Computed values

- wurtzite ZnO (No. 186), Ni at an interstitial site (Ni_{i}), charge +2, 2 unpaired electrons: hybrid DFT (HSE06) on-site IFC of Ni (softest axis) 10.4 eV/Å², intermediate principal value of the onsite force-constant tensor Φii of the nickel atom 14.3 eV/Å², maximum principal value of the onsite force-constant tensor Φii of the nickel atom 14.3 eV/Å²